Relaxed structures from a DFT study of these cases:
- interstitial N in Os2Al3 (I4/mmm)
- interstitial N next to a vacancy of Al in Os2Al3 (I4/mmm)
- off-center N on Al's site in Os2Al3 (I4/mmm)
- off-center N on Os's site in Os2Al3 (I4/mmm)
- N at a vacancy of Os near Os on Al's site in Os2Al3 (I4/mmm)

They can include metastable forms and reference structures, such as a clean host or a free molecule. Learned potentials proposed many of the starting structures, and made any amorphous part.

A periodic cell (Al147NOs98), relaxed in r2SCAN:
246
Lattice="0 0 -14.1799 10.8683 -10.8683 7.09 -10.8683 -10.8683 -7.09" pbc="T T T"
Os -9.288 -12.433 -19.741
Os -9.288 -9.303 -19.741
Al -7.742 -13.987 -18.482
Al -10.808 -10.868 -18.453
Al -7.747 -10.868 -18.478
Al -7.742 -7.75 -18.482
Al -6.2 -12.423 -16.951
Al -6.2 -9.314 -16.951
Al -6.205 -6.204 -16.953
Al -9.292 -12.434 -16.945
Al -9.292 -9.303 -16.945
Os -7.752 -13.979 -15.687
Os -4.652 -13.98 -15.692
Os -10.862 -10.868 -15.706
Os -7.751 -10.868 -15.688
Os -4.649 -10.868 -15.689
Os -7.752 -7.757 -15.687
Os -4.652 -7.757 -15.692
Al -3.101 -15.538 -14.18
Al -0.004 -15.538 -14.18
Al -9.312 -12.419 -14.18
Al -6.201 -12.423 -14.18
Al -3.102 -12.429 -14.18
Al -0.004 -12.429 -14.18
Al -9.312 -9.318 -14.18
Al -6.201 -9.313 -14.18
Al -3.102 -9.308 -14.18
Al -0.004 -9.308 -14.18
Al -6.202 -6.203 -14.18
Al -3.101 -6.199 -14.18
Al -0.004 -6.199 -14.18
Os -1.553 -17.109 -12.662
Os 1.555 -17.087 -12.662
Os -7.752 -13.979 -12.673
Os -4.652 -13.98 -12.668
Os -1.553 -13.987 -12.668
Os 1.547 -13.98 -12.668
Os -10.862 -10.868 -12.653
Os -7.751 -10.868 -12.672
Os -4.649 -10.868 -12.67
Os -1.553 -10.868 -12.673
Os 1.544 -10.868 -12.67
Os -7.752 -7.757 -12.673
Os -4.652 -7.757 -12.668
Os 1.547 -7.757 -12.668
Os -1.553 -7.749 -12.668
Os -1.553 -4.628 -12.662
Os 1.555 -4.65 -12.662
Al 0.008 -18.644 -11.392
Al -3.102 -15.537 -11.405
Al -0.003 -15.537 -11.405
Al 3.1 -15.532 -11.406
Al -9.292 -12.434 -11.415
Al -6.2 -12.423 -11.409
Al -3.1 -12.424 -11.405
Al -0.005 -12.424 -11.405
Al 3.094 -12.423 -11.409
Al -9.292 -9.303 -11.415
Al -6.2 -9.314 -11.409
Al -3.1 -9.313 -11.405
Al -0.005 -9.313 -11.405
Al 3.094 -9.314 -11.409
Al -6.205 -6.204 -11.406
Al -3.102 -6.2 -11.405
Al -0.003 -6.2 -11.405
Al 3.1 -6.204 -11.406
Al 0.008 -3.093 -11.392
Al -1.553 -20.181 -9.871
Al -1.553 -17.085 -9.863
Al 1.553 -17.082 -9.862
Al -7.742 -13.987 -9.877
Al -4.652 -13.977 -9.868
Al -1.553 -13.979 -9.868
Al 1.546 -13.977 -9.868
Al 4.636 -13.987 -9.877
Al -10.808 -10.868 -9.907
Al -7.747 -10.868 -9.881
Al -4.651 -10.868 -9.868
Al -1.553 -10.868 -9.867
Al 1.546 -10.868 -9.868
Al 4.642 -10.868 -9.881
Al -4.652 -7.759 -9.868
Al -1.553 -7.758 -9.868
Al 1.546 -7.759 -9.868
Al -7.742 -7.75 -9.877
Al 4.636 -7.75 -9.877
Al -1.553 -4.651 -9.863
Al 1.553 -4.655 -9.862
Al 4.663 -4.664 -9.863
Al -1.553 -1.555 -9.871
Os 0.001 -18.634 -8.601
Os -6.206 -15.528 -8.601
Os -3.104 -15.529 -8.603
Os -0.001 -15.529 -8.603
Os 3.1 -15.528 -8.601
Os 6.208 -15.518 -8.608
Os -9.288 -12.433 -8.619
Os -6.203 -12.423 -8.607
Os -3.102 -12.423 -8.604
Os -0.004 -12.423 -8.604
Os 3.098 -12.423 -8.607
Os 6.183 -12.433 -8.619
Os -9.288 -9.303 -8.619
Os -6.203 -9.313 -8.607
Os -3.102 -9.314 -8.604
Os -0.004 -9.314 -8.604
Os 3.098 -9.313 -8.607
Os 6.183 -9.303 -8.619
Os -6.206 -6.208 -8.601
Os -3.104 -6.207 -8.603
Os -0.001 -6.207 -8.603
Os 3.1 -6.208 -8.601
Os 6.208 -6.218 -8.608
Os 0.001 -3.102 -8.601
Al -1.553 -17.081 -7.09
Al 1.55 -17.081 -7.09
Al -7.751 -13.978 -7.09
Al -4.652 -13.973 -7.09
Al -1.553 -13.976 -7.09
Al 1.547 -13.973 -7.09
Al 4.646 -13.978 -7.09
Al 7.731 -13.975 -7.09
Al -10.554 -10.868 -7.09
Al -7.728 -10.868 -7.09
Al -4.65 -10.868 -7.09
Al -1.553 -10.868 -7.09
Al 1.545 -10.868 -7.09
Al 4.622 -10.868 -7.09
Al 7.449 -10.868 -7.09
N 9.316 -10.868 -7.09
Al -7.751 -7.758 -7.09
Al -4.652 -7.764 -7.09
Al -1.553 -7.76 -7.09
Al 1.547 -7.764 -7.09
Al 4.646 -7.758 -7.09
Al 7.731 -7.761 -7.09
Al -4.655 -4.656 -7.09
Al -1.553 -4.656 -7.09
Al 1.55 -4.656 -7.09
Al 4.667 -4.666 -7.09
Os 0.001 -18.634 -5.579
Os -6.206 -15.528 -5.579
Os -3.104 -15.529 -5.577
Os -0.001 -15.529 -5.577
Os 3.1 -15.528 -5.579
Os 6.208 -15.518 -5.572
Os -6.203 -12.423 -5.573
Os -3.102 -12.423 -5.576
Os -0.004 -12.423 -5.576
Os 3.098 -12.423 -5.573
Os 6.183 -12.433 -5.561
Os 9.316 -12.411 -5.561
Os -6.203 -9.313 -5.573
Os -3.102 -9.314 -5.576
Os -0.004 -9.314 -5.576
Os 3.098 -9.313 -5.573
Os 6.183 -9.303 -5.561
Os 9.316 -9.326 -5.561
Os -6.206 -6.208 -5.579
Os -3.104 -6.207 -5.577
Os -0.001 -6.207 -5.577
Os 3.1 -6.208 -5.579
Os 6.208 -6.218 -5.572
Os 0.001 -3.102 -5.579
Al -1.553 -20.181 -4.309
Al -1.553 -17.085 -4.317
Al 1.553 -17.082 -4.318
Al -4.652 -13.977 -4.311
Al -1.553 -13.979 -4.312
Al 1.546 -13.977 -4.311
Al 4.636 -13.987 -4.303
Al 7.755 -13.961 -4.302
Al -4.651 -10.868 -4.312
Al -1.553 -10.868 -4.313
Al 1.546 -10.868 -4.312
Al 4.642 -10.868 -4.299
Al 7.703 -10.868 -4.273
Al -4.652 -7.759 -4.311
Al -1.553 -7.758 -4.312
Al 1.546 -7.759 -4.311
Al 7.755 -7.776 -4.302
Al 4.636 -7.75 -4.303
Al -1.553 -4.651 -4.317
Al 1.553 -4.655 -4.318
Al 4.663 -4.664 -4.316
Al -1.553 -1.555 -4.309
Al 0.008 -18.644 -2.788
Al -3.102 -15.537 -2.775
Al -0.003 -15.537 -2.775
Al 3.1 -15.532 -2.774
Al 6.21 -15.523 -2.772
Al -3.1 -12.424 -2.775
Al -0.005 -12.424 -2.775
Al 3.094 -12.423 -2.771
Al 6.187 -12.434 -2.765
Al -3.1 -9.313 -2.775
Al -0.005 -9.313 -2.775
Al 3.094 -9.314 -2.771
Al 6.187 -9.303 -2.765
Al -3.102 -6.2 -2.775
Al -0.003 -6.2 -2.775
Al 3.1 -6.204 -2.774
Al 6.21 -6.213 -2.772
Al 0.008 -3.093 -2.788
Os -1.553 -17.109 -1.517
Os 1.555 -17.087 -1.518
Os -1.553 -13.987 -1.512
Os 1.547 -13.98 -1.512
Os 4.647 -13.979 -1.507
Os 7.762 -13.971 -1.511
Os -1.553 -10.868 -1.507
Os 1.544 -10.868 -1.509
Os 4.646 -10.868 -1.508
Os 7.757 -10.868 -1.526
Os 1.547 -7.757 -1.512
Os 4.647 -7.757 -1.507
Os 7.762 -7.766 -1.511
Os -1.553 -7.749 -1.512
Os -1.553 -4.628 -1.518
Os 1.555 -4.65 -1.518
Al 0.032 -18.629 0
Al 3.097 -15.534 0
Al 3.096 -12.423 0
Al 6.206 -12.419 0
Al 9.316 -12.41 0
Al 3.096 -9.313 0
Al 6.206 -9.318 0
Al 9.316 -9.327 0
Al 3.097 -6.203 0
Al 6.213 -6.212 0
Al 0.032 -3.107 0
Os 4.647 -13.979 1.507
Os 7.762 -13.971 1.511
Os 4.646 -10.868 1.508
Os 7.757 -10.868 1.526
Os 4.647 -7.757 1.507
Os 7.762 -7.766 1.511
Al 6.21 -15.523 2.772
Al 6.187 -12.434 2.765
Al 6.187 -9.303 2.765
Al 6.21 -6.213 2.772
Al 7.755 -13.961 4.302
Al 7.703 -10.868 4.273
Al 7.755 -7.776 4.302
Os 9.316 -12.411 5.561
Os 9.316 -9.326 5.561

A periodic cell (Al146NOs98), relaxed in r2SCAN:
245
Lattice="0 0 -14.1799 10.8683 -10.8683 7.09 -10.8683 -10.8683 -7.09" pbc="T T T"
Al -7.791 -10.886 -18.506
Al -6.221 -12.422 -16.96
Al -9.328 -9.332 -16.967
Al -6.228 -9.321 -16.96
Al -6.221 -6.219 -16.958
Os -4.647 -17.078 -15.701
Os -4.665 -13.969 -15.693
Os -7.773 -10.874 -15.695
Os -4.668 -10.869 -15.696
Os -4.667 -7.768 -15.694
Os -4.66 -4.664 -15.699
Al -3.108 -18.604 -14.18
Al -3.116 -15.511 -14.18
Al -6.219 -12.42 -14.18
Al -3.108 -12.415 -14.18
Al -6.221 -9.321 -14.18
Al -3.111 -9.322 -14.18
Al -6.215 -6.215 -14.18
Al -3.111 -6.218 -14.18
Al -3.121 -3.14 -14.18
Os -1.511 -20.207 -12.709
Os 1.511 -20.207 -12.709
Os -4.647 -17.078 -12.659
Os -4.665 -13.969 -12.667
Os -1.557 -13.966 -12.663
Os 1.557 -13.966 -12.663
Os -7.773 -10.874 -12.665
Os -4.668 -10.869 -12.664
Os -1.556 -10.867 -12.664
Os 1.556 -10.867 -12.664
Os -4.667 -7.768 -12.666
Os -1.556 -7.771 -12.668
Os 1.556 -7.771 -12.668
Os -4.66 -4.664 -12.661
Os -1.554 -4.68 -12.664
Os 1.554 -4.68 -12.664
Os -1.548 -1.581 -12.694
Os 1.548 -1.581 -12.694
Os -1.567 -17.045 -12.65
Os 1.567 -17.045 -12.65
Al -3.075 -18.641 -11.406
Al 0 -18.589 -11.377
Al 3.075 -18.641 -11.406
Al -3.12 -15.503 -11.39
Al 0 -15.509 -11.387
Al 3.12 -15.503 -11.39
Al -6.221 -12.422 -11.4
Al -3.111 -12.416 -11.402
Al 0 -12.416 -11.401
Al 3.111 -12.416 -11.402
Al -9.328 -9.332 -11.393
Al -6.228 -9.321 -11.4
Al -3.113 -9.317 -11.402
Al 0 -9.317 -11.403
Al 3.113 -9.317 -11.402
Al -6.221 -6.219 -11.401
Al -3.111 -6.222 -11.401
Al 0 -6.224 -11.401
Al 3.111 -6.222 -11.401
Al -3.091 -3.103 -11.416
Al 0 -3.124 -11.411
Al 3.091 -3.103 -11.416
Al 0 -0.063 -11.44
Al -1.563 -17.062 -9.861
Al 1.563 -17.062 -9.861
Al -4.664 -13.968 -9.863
Al -1.556 -13.964 -9.859
Al 1.556 -13.964 -9.859
Al 4.664 -13.968 -9.863
Al -7.791 -10.886 -9.853
Al -4.669 -10.866 -9.865
Al -1.557 -10.865 -9.865
Al 1.557 -10.865 -9.865
Al 4.669 -10.866 -9.865
Al -4.671 -7.768 -9.864
Al -1.557 -7.769 -9.864
Al 1.557 -7.769 -9.864
Al 4.671 -7.768 -9.864
Al -4.656 -4.658 -9.872
Al -1.556 -4.668 -9.869
Al 1.556 -4.668 -9.869
Al 4.656 -4.658 -9.872
Al -1.552 -1.571 -9.865
Al 1.552 -1.571 -9.865
Os -3.095 -18.639 -8.605
Os 0 -18.631 -8.618
Os 3.095 -18.639 -8.605
Os -3.11 -15.521 -8.599
Os 0 -15.519 -8.6
Os 3.11 -15.521 -8.599
Os -6.21 -12.423 -8.601
Os -3.111 -12.417 -8.6
Os 0 -12.415 -8.602
Os 3.111 -12.417 -8.6
Os 6.21 -12.423 -8.601
Os -6.245 -9.318 -8.607
Os -3.12 -9.316 -8.601
Os 0 -9.316 -8.599
Os 3.12 -9.316 -8.601
Os 6.245 -9.318 -8.607
Os -3.112 -6.216 -8.603
Os 0 -6.218 -8.602
Os 3.112 -6.216 -8.603
Os -3.104 -3.113 -8.601
Os 0 -3.117 -8.602
Os 3.104 -3.113 -8.601
Os 0 -0.013 -8.608
Al -1.539 -20.189 -7.09
Al 1.539 -20.189 -7.09
Al -1.55 -17.08 -7.09
Al 1.55 -17.08 -7.09
Al -4.665 -13.976 -7.09
Al -1.554 -13.968 -7.09
Al 1.554 -13.968 -7.09
Al 4.665 -13.976 -7.09
Al -7.77 -10.895 -7.09
Al -4.67 -10.864 -7.09
Al -1.557 -10.866 -7.09
Al 1.557 -10.866 -7.09
Al 4.67 -10.864 -7.09
Al 7.77 -10.895 -7.09
Al -4.672 -7.765 -7.09
Al -1.559 -7.766 -7.09
Al 1.559 -7.766 -7.09
Al 4.672 -7.765 -7.09
Al -4.664 -4.666 -7.09
Al -1.555 -4.666 -7.09
Al 1.555 -4.666 -7.09
Al 4.664 -4.666 -7.09
Al -1.549 -1.562 -7.09
Al 1.549 -1.562 -7.09
Os -3.095 -18.639 -5.575
Os 0 -18.631 -5.562
Os 3.095 -18.639 -5.575
Os -3.11 -15.521 -5.581
Os 0 -15.519 -5.58
Os 3.11 -15.521 -5.581
Os -6.21 -12.423 -5.579
Os -3.111 -12.417 -5.58
Os 0 -12.415 -5.578
Os 3.111 -12.417 -5.58
Os 6.21 -12.423 -5.579
Os -6.245 -9.318 -5.573
Os -3.12 -9.316 -5.579
Os 0 -9.316 -5.581
Os 3.12 -9.316 -5.579
Os 6.245 -9.318 -5.573
Os -3.112 -6.216 -5.577
Os 0 -6.218 -5.578
Os 3.112 -6.216 -5.577
Os -3.104 -3.113 -5.579
Os 0 -3.117 -5.578
Os 3.104 -3.113 -5.579
Os 0 -0.013 -5.572
Al -1.563 -17.062 -4.319
Al 1.563 -17.062 -4.319
Al -4.664 -13.968 -4.317
Al -1.556 -13.964 -4.321
Al 1.556 -13.964 -4.321
Al 4.664 -13.968 -4.317
Al -4.669 -10.866 -4.315
Al -1.557 -10.865 -4.315
Al 1.557 -10.865 -4.315
Al 4.669 -10.866 -4.315
Al 7.791 -10.886 -4.327
Al -4.671 -7.768 -4.315
Al -1.557 -7.769 -4.316
Al 1.557 -7.769 -4.316
Al 4.671 -7.768 -4.315
Al -4.656 -4.658 -4.308
Al -1.556 -4.668 -4.311
Al 1.556 -4.668 -4.311
Al 4.656 -4.658 -4.308
Al -1.552 -1.571 -4.315
Al 1.552 -1.571 -4.315
Al -3.075 -18.641 -2.774
Al 0 -18.589 -2.803
Al 3.075 -18.641 -2.774
Al -3.12 -15.503 -2.79
Al 0 -15.509 -2.793
Al 3.12 -15.503 -2.79
Al -3.111 -12.416 -2.778
Al 0 -12.416 -2.779
Al 3.111 -12.416 -2.778
Al 6.221 -12.422 -2.78
Al -3.113 -9.317 -2.777
Al 0 -9.317 -2.777
Al 3.113 -9.317 -2.777
Al 6.228 -9.321 -2.78
Al 9.328 -9.332 -2.787
Al -3.111 -6.222 -2.779
Al 0 -6.224 -2.779
Al 3.111 -6.222 -2.779
Al 6.221 -6.219 -2.778
Al -3.091 -3.103 -2.764
Al 0 -3.124 -2.769
Al 3.091 -3.103 -2.764
Al 0 -0.063 -2.74
Os -1.511 -20.207 -1.471
Os 1.511 -20.207 -1.471
Os 4.647 -17.078 -1.521
Os -1.567 -17.045 -1.53
Os 1.567 -17.045 -1.53
Os -1.557 -13.966 -1.517
Os 1.557 -13.966 -1.517
Os 4.665 -13.969 -1.513
Os -1.556 -10.867 -1.516
Os 1.556 -10.867 -1.516
Os 4.668 -10.869 -1.516
Os 7.773 -10.874 -1.515
Os -1.556 -7.771 -1.512
Os 1.556 -7.771 -1.512
Os 4.667 -7.768 -1.514
Os -1.554 -4.68 -1.516
Os 1.554 -4.68 -1.516
Os 4.66 -4.664 -1.519
Os -1.548 -1.581 -1.486
Os 1.548 -1.581 -1.486
N 0 -20.179 0
Al 3.108 -18.604 0
Al 0 -18.293 0
Al 0 -15.486 0
Al 3.116 -15.511 0
Al 0 -12.413 0
Al 3.108 -12.415 0
Al 6.219 -12.42 0
Al 0 -9.324 0
Al 3.111 -9.322 0
Al 6.221 -9.321 0
Al 0 -6.218 0
Al 3.111 -6.218 0
Al 6.215 -6.215 0
Al 0 -3.135 0
Al 3.121 -3.14 0
Os 4.647 -17.078 1.521
Os 4.665 -13.969 1.513
Os 4.668 -10.869 1.516
Os 7.773 -10.874 1.515
Os 4.667 -7.768 1.514
Os 4.66 -4.664 1.519
Al 6.221 -12.422 2.78
Al 6.228 -9.321 2.78
Al 9.328 -9.332 2.787
Al 6.221 -6.219 2.778
Al 7.791 -10.886 4.327

A periodic cell (Al146NOs98), relaxed in r2SCAN:
245
Lattice="0 0 -14.1799 10.8683 -10.8683 7.09 -10.8683 -10.8683 -7.09" pbc="T T T"
Os -9.308 -9.309 -19.746
Al -7.761 -10.868 -18.49
Al -7.752 -7.753 -18.489
Al -6.213 -12.421 -16.954
Al -6.21 -9.315 -16.955
Al -6.196 -6.2 -16.963
Os -4.662 -13.974 -15.692
Os -10.864 -10.869 -15.668
Os -7.764 -10.867 -15.695
Os -4.66 -10.868 -15.692
Os -7.756 -7.756 -15.695
Os -4.656 -7.76 -15.693
Os -4.636 -4.644 -15.719
Al 0.011 -18.624 -14.164
Al -3.108 -15.52 -14.174
Al 0.003 -15.52 -14.174
Al -6.218 -12.42 -14.181
Al -3.107 -12.42 -14.179
Al -6.22 -9.316 -14.181
Al -3.107 -9.319 -14.181
Al -6.203 -6.206 -14.186
Al -3.108 -6.203 -14.183
Al -3.149 -3.159 -14.151
Al 0.032 -21.701 -14.142
Os -1.553 -17.076 -12.664
Os 1.558 -17.076 -12.665
Os -4.665 -13.97 -12.666
Os -1.553 -13.97 -12.663
Os 1.56 -13.97 -12.666
Os -7.8 -10.875 -12.671
Os -4.671 -10.869 -12.668
Os -1.553 -10.869 -12.665
Os 1.566 -10.869 -12.668
Os -4.668 -7.769 -12.67
Os -1.553 -7.767 -12.673
Os 1.563 -7.769 -12.67
Os -4.666 -4.671 -12.654
Os -1.553 -4.671 -12.653
Os 1.56 -4.671 -12.654
Os 1.557 -1.555 -12.66
Os -1.553 -20.17 -12.641
Os -1.553 -1.561 -12.634
Al -3.111 -18.623 -11.39
Al 0.006 -18.623 -11.39
Al -3.109 -15.523 -11.402
Al 0.004 -15.523 -11.402
Al 3.112 -15.525 -11.403
Al -6.223 -12.42 -11.408
Al -3.111 -12.418 -11.404
Al 0.005 -12.418 -11.404
Al 3.118 -12.42 -11.408
Al -6.228 -9.321 -11.407
Al -3.11 -9.317 -11.406
Al 0.005 -9.317 -11.406
Al 3.123 -9.321 -11.407
Al -6.228 -6.229 -11.404
Al -3.11 -6.226 -11.402
Al 0.005 -6.226 -11.402
Al 3.122 -6.229 -11.404
Al -3.107 -3.111 -11.383
Al 0.002 -3.111 -11.383
Al 3.105 -3.105 -11.401
Al 1.551 -20.179 -9.864
Al -1.553 -17.069 -9.868
Al 1.561 -17.07 -9.868
Al -4.667 -13.969 -9.868
Al -1.553 -13.969 -9.869
Al 1.562 -13.969 -9.868
Al 4.671 -13.971 -9.873
Al -7.784 -10.881 -9.875
Al -4.669 -10.869 -9.868
Al -1.553 -10.868 -9.869
Al 1.564 -10.869 -9.868
Al 4.679 -10.881 -9.875
Al -4.671 -7.773 -9.867
Al -1.553 -7.768 -9.867
Al 1.566 -7.773 -9.867
Al 4.677 -7.778 -9.867
Al -4.674 -4.68 -9.87
Al -1.553 -4.677 -9.875
Al 1.569 -4.68 -9.87
Al 4.653 -4.658 -9.865
Al -1.553 -1.556 -9.872
Al 1.549 -1.55 -9.867
Os -3.11 -18.616 -8.6
Os 0.005 -18.616 -8.6
Os -3.109 -15.519 -8.606
Os 0.004 -15.519 -8.606
Os 3.119 -15.519 -8.605
Os -6.23 -12.42 -8.603
Os -3.111 -12.419 -8.607
Os 0.006 -12.419 -8.607
Os 3.125 -12.42 -8.603
Os 6.27 -12.424 -8.632
Os -6.229 -9.325 -8.605
Os -3.111 -9.319 -8.607
Os 0.005 -9.319 -8.607
Os 3.124 -9.325 -8.605
Os 6.254 -9.348 -8.638
Os -6.22 -6.222 -8.599
Os -3.113 -6.221 -8.605
Os 0.008 -6.221 -8.605
Os 3.115 -6.222 -8.599
Os 6.205 -6.205 -8.596
Os -3.115 -3.129 -8.618
Os 0.01 -3.129 -8.618
Os 3.103 -3.111 -8.602
Al 1.545 -20.184 -7.095
Al -1.553 -20.141 -7.118
Al -1.553 -17.067 -7.097
Al 1.567 -17.063 -7.099
Al -4.66 -13.972 -7.093
Al -1.553 -13.969 -7.092
Al 1.555 -13.972 -7.093
Al 4.685 -13.971 -7.099
Al -7.793 -10.872 -7.099
Al -4.661 -10.869 -7.092
Al -1.553 -10.871 -7.092
Al 1.556 -10.869 -7.092
Al 4.688 -10.872 -7.099
Al 7.731 -10.832 -7.052
Al -7.78 -7.778 -7.095
Al -4.664 -7.771 -7.092
Al -1.553 -7.77 -7.094
Al 1.559 -7.771 -7.092
Al 4.675 -7.778 -7.095
Al 7.752 -7.756 -7.074
Al -1.553 -4.693 -7.105
Al 4.653 -4.658 -7.087
Al -4.634 -4.644 -7.076
Al 1.528 -4.644 -7.076
Al -1.553 -1.603 -7.123
Al 1.553 -1.579 -7.1
Os 0.01 -18.621 -5.589
Os 3.084 -18.642 -5.575
Os -3.107 -15.526 -5.578
Os 0.002 -15.526 -5.578
Os 3.112 -15.525 -5.582
Os -6.217 -12.422 -5.586
Os -3.108 -12.422 -5.577
Os 0.003 -12.422 -5.577
Os 3.112 -12.422 -5.586
Os 6.206 -12.424 -5.57
Os -6.216 -9.316 -5.582
Os -3.106 -9.319 -5.578
Os 0.001 -9.319 -5.578
Os 3.11 -9.316 -5.582
Os 6.203 -9.309 -5.566
Os -6.199 -6.203 -5.579
Os -3.105 -6.224 -5.581
Os -0.001 -6.224 -5.581
Os 3.094 -6.203 -5.579
Os 6.205 -6.208 -5.575
Os -3.054 -3.083 -5.591
Os -0.052 -3.083 -5.591
Os 3.1 -3.107 -5.579
Al 1.514 -20.212 -4.31
Al -1.553 -19.978 -4.291
Al -4.666 -17.066 -4.315
Al -1.553 -17.065 -4.313
Al 1.561 -17.066 -4.315
Al -4.664 -13.973 -4.318
Al -1.553 -13.972 -4.315
Al 1.559 -13.973 -4.318
Al 4.658 -13.973 -4.311
Al -4.664 -10.87 -4.318
Al -1.553 -10.871 -4.314
Al 1.558 -10.87 -4.318
Al 4.656 -10.868 -4.31
Al 7.767 -10.869 -4.295
Al 10.865 -10.869 -4.295
Al -4.661 -7.768 -4.315
Al -1.553 -7.77 -4.315
Al 1.556 -7.768 -4.315
Al 4.646 -7.753 -4.31
Al -1.553 -4.669 -4.337
Al 4.651 -4.657 -4.313
Al -4.622 -4.634 -4.316
Al 1.517 -4.634 -4.316
Al 1.533 -1.575 -4.327
Al 3.086 -18.646 -2.777
Al -3.108 -15.521 -2.773
Al 0.003 -15.521 -2.773
Al 3.11 -15.526 -2.775
Al -3.108 -12.421 -2.777
Al 0.003 -12.421 -2.777
Al 3.108 -12.421 -2.774
Al 6.214 -12.418 -2.777
Al -3.106 -9.316 -2.776
Al 0.001 -9.316 -2.776
Al 3.105 -9.315 -2.775
Al 6.212 -9.31 -2.775
Al 9.316 -9.315 -2.775
Al -3.1 -6.213 -2.782
Al -0.005 -6.213 -2.782
Al 3.091 -6.2 -2.783
Al 6.202 -6.201 -2.778
Al 3.092 -3.103 -2.783
Al -3.007 -3.043 -2.819
Al -0.098 -3.043 -2.819
Al -3.12 -18.6 -2.744
Al 0.015 -18.6 -2.744
Os -1.553 -20.162 -1.452
Os 1.509 -20.216 -1.548
Os -1.553 -17.065 -1.5
Os 1.558 -17.073 -1.506
Os -1.553 -13.971 -1.513
Os 1.557 -13.974 -1.513
Os 4.661 -13.979 -1.512
Os -1.553 -10.868 -1.515
Os 1.555 -10.868 -1.512
Os 4.659 -10.867 -1.515
Os 7.759 -10.869 -1.488
Os -1.553 -7.76 -1.51
Os 1.55 -7.76 -1.513
Os 4.651 -7.756 -1.515
Os 4.644 -4.65 -1.515
Os -1.553 -4.64 -1.518
Os 1.531 -4.644 -1.539
Os 1.493 -1.556 -1.542
Os -1.553 -1.576 -1.265
Al 3.11 -15.526 0.003
Al 0.001 -12.42 0
Al 3.113 -12.42 -0.001
Al 6.21 -12.447 -0.011
Al 0.002 -9.319 -0.001
Al 3.115 -9.316 -0.001
Al 6.218 -9.316 -0.005
Al 0.003 -6.203 -0.003
Al 3.098 -6.206 -0.006
Al 6.196 -6.195 -0.009
Al 0.044 -3.159 0.029
Al 3.078 -3.103 -0.009
Os 4.663 -13.976 1.511
Os 4.695 -10.875 1.509
Os 7.834 -10.925 1.491
Os 10.798 -10.925 1.491
Os 4.679 -7.774 1.515
Os 7.753 -7.753 1.501
Os 4.651 -4.657 1.508
Al 6.23 -12.443 2.763
Al 6.249 -9.344 2.78
N 9.316 -11.008 2.905
Al 7.923 -10.966 4.315
Al 10.709 -10.966 4.315
